Simulation summary

compound & space group & case & functional & result & expt. \\
\hline
CoFeB2(100) slab & #31 & t_film = 9.0 Å & DFT (PBE) & E_vac − E_F 4.85 eV & - \\
zinc blende SiGe(110) slab & - & 4.0-Å-thick slab passivated with hydrogen & HSE06@PBE & calculated energy gap 2.85 eV & Si0.5Ge0.5 (alloy, amorphous): optical gap = 1.45 eV (film, hydrogenated a-Si,Ge:H, about 50 at.% Ge, glow discharge, Tauc plot) \\